Calculated properties

DLPNO-CCSD(T)/CBS//B3LYP-D4 plus ωB97M-V/SMD solvation run on reaction Si(OH)3(OCH2CH3) + HF → CH3CH2OH + SiF(OH)3 in aqueous solution, 1 M undissociated species in pure water, implicit solvent only (remark: checked against only a few measurements; the continuum hydrates HF too weakly) finished: Δ_rG(25 °C) = -43.8 kJ/mol
PBE0-D3(BJ)/SMD//B3LYP-D4 run on reaction Si(CH3)(OSiH3)3 + H2O2 → Si(OCH3)(OSiH3)3 + H2O in aqueous solution, 1 M undissociated species in pure water, implicit solvent only (remark: checked against only a few measurements) finished: Δ_rG(25 °C) = -315.7 kJ/mol